DFT results

Calculations on the neutral cadmium vacancy (site 6 of 6) in trigonal Cd6 S2 Se3 Te1 (space group P3m1) (48-atom supercell, elemental reference states) with PBEsol (remark: doubtful) yield an E_form of 2.9 eV. With SevenNet-0 (machine-learned potential), we obtain for AgMnSe2 (space group P-3m1) (remark: without LO-TO splitting) a highest Γ-point phonon frequency of 166 cm-1. With HSE06, we obtain for a nickel-for-germanium substitution in orthorhombic CaGeO3 perovskite (site fraction 1/8) an a-axis lattice constant of 5.271 Å, a cell parameter along the b axis of 7.429 Å, a c-axis lattice parameter of 5.248 Å, a ⟨d⟩ from the doped site to its 6 NNs of 1.886 Å and a relative change in volume per atom of -0.502 %. Calculations on a neutral Pt vacancy (site 2 of 3) in Pt3B (space group P2221) (32-atom cell) with r²SCAN yield an electronic density of states near the Fermi level (within about 0.4 eV) of 0.440 states/eV per atom. Calculations on a copper-for-iridium substitution (site 5 of 5) in orthorhombic Ir7 Nb5 (space group Pmm2) (site fraction 1/14) with r²SCAN yield an electronic density of states near the Fermi level (within about 0.4 eV) of 0.779 states/eV per atom. Calculations on a lead-for-germanium substitution in monoclinic Cu2 Ge1 O4 (space group C2/c) (site fraction 1/4) with PBEsol (remark: doubtful: it relaxed to a cell whose proportions differ from the given one's by over 8%) yield a substitution energy of 2.5 eV. With r²SCAN, we obtain for a lithium-for-silicon substitution (site 2 of 3) in beta′-Mg9Si5 (site fraction 1/10) an a-axis lattice constant of 7.172 Å, a c-axis lattice parameter of 12.25 Å, a ⟨d⟩ from the doped site to its 7 NNs of 2.843 Å and a relative change in volume per atom of 0.544 %. Calculations on orthorhombic ordered Ta0.6Nb0.4C(001) (space group Immm) (slab thickness = 15.7 Å) with HSE06 (remark: doubtful: it includes the strain energy of another functional's geometry) yield a surface energy γ of 3.7 J/m². With TASK, we obtain for hexagonal Ga1 Pd1 Sc1(10-10) (space group P-62m) (slab thickness = 12.6 Å) an electronic density of states near the Fermi level (within about 0.2 eV) of 0.489 states/eV per atom. With r²SCAN, we obtain for the neutral aluminum vacancy (8-fold site) in triclinic Al3 Cu2 Ir2 Ru3 (space group P-1) (periodic cell with 30 atoms) an electronic density of states near the Fermi level (within about 0.4 eV) of 0.945 states/eV per atom. Calculations on monoclinic Ca2 Ga1 Pd2 (space group C2/c) with r2SCAN+D3(BJ) yield an electronic density of states near the Fermi level (within about 0.2 eV) of 0.292 states/eV per atom. With TM, we obtain for a hydrogen-for-oxygen substitution in corundum-type V2O3 (space group R-3c) (dopant: H, 16.7%) an electronic density of states near the Fermi level (within about 0.4 eV) of 0.523 states/eV per atom, a spin polarization near the Fermi level of 50.79 %, a net spin magnetization integrated over the cell of 8.915 μB and a largest atomic spin magnetic moment of 2.070 μB. With r2SCAN+SOC, we obtain for monoclinic Se5 Y6 Zn1(010) (space group C2/m) (slab thickness = 6.1 Å) an electronic density of states near the Fermi level (within about 0.2 eV) of 0.529 states/eV per atom. Calculations on SnGe7C2 (space group I-4m2) with PET-OMAD-S (machine-learned potential) yield a volume of 19 A^3/atom. With DD-PBE0, we obtain for monoclinic Cs2 Hg1 I4 (space group P21) a theoretical width of the largest electronic gap close to EF of 3.881 eV and a theoretical HOMO-LUMO energy gap ΔEHL of 3.881 eV. Calculations on tetragonal Ba1 O8 Sr5 Ti1 (space group P4/mmm) (pair arrangement: intermediate) with r²SCAN yield a pair interaction energy E_int (negative values indicate attraction) of 0.004 eV. Calculations on MgLa12In3 (space group P4/mmm) with r²SCAN yield an electronic density of states near the Fermi level (within about 0.4 eV) of 1.241 states/eV per atom. With r2SCAN0, we obtain for the neutral oxygen vacancy (site 3 of 5) in orthorhombic O12 Pb3 Sr1 Ti4 (space group Amm2) (periodic cell with 40 atoms) (remark: doubtful) a theoretical width of the largest electronic gap close to EF of 2.031 eV. With PBEsol, we obtain for a (10-10) film of BaSr (about 11 Å thick) an a-axis lattice constant of 4.252 Å, a cell parameter along the b axis of 14.03 Å, an average distance from each atom to its closest neighbor of 4.164 Å and a separation of the outermost nuclei along the surface normal of 8.563 Å. With PET-OMat-S (machine-learned potential), we obtain for tetragonal Bi1 Y1 Zr1 (space group I4/mmm) a volume of 27 A^3/atom. With PBEsol, we obtain for CsK2OsO4 (space group I-4m2) a B0 of 36 GPa. With r2SCAN+SOC, we obtain for a copper-for-tantalum substitution in A15 Ta3Sn (site fraction 1/24) (remark: doubtful: it includes the strain energy of another functional's geometry) a substitution energy of 0.8 eV. Calculations on the (100) surface of MgPd8 (space group I4/mmm) (12.4 Å film) with r2SCAN+SOC yield a work function of 4.6 eV. Calculations on the (010) surface of SnGeSeTe (space group R3m) (6.3 Å film) with HSE06 (remark: doubtful: it includes the strain energy of another functional's geometry) yield a surface energy γ of 0.3 J/m².